DFT results

* Al5BN6 in P-62m: DFT-LDA (remark: doubtful: it includes the strain energy of another functional's geometry) energy of mixing from BN and AlN in the P-6m2 structure 136.9 meV/atom